Computed values

- In4Se3S (Pm), 2D form, 1 layer: HSE06@PBE (remark: doubtful) ionization potential 6.45 eV
- Cd3Hg3S5Se (P3m1), mercury-site gallium (Ga(Hg)) (site 2 of 3), 1 in 9: LDA calculated energy of the lowest unoccupied state relative to the highest occupied state 0.000 eV
- Fe2Co, (010) thin film, about 8 Å thick ({110} on the underlying cubic axes), with Ru for the outermost Fe: PBEsol work function Φ 5.08 eV
- LiNbO3-type LiTaO3, neutral lithium self-interstitial (Li(i)), 40-atom cell: PBEsol calculated widest DOS gap near the Fermi level EF 3.461 eV, calculated energy of the lowest unoccupied state relative to the highest occupied state 0.000 eV [experimental value: undoped LiTaO3 (R3c): band gap = 4.6 eV]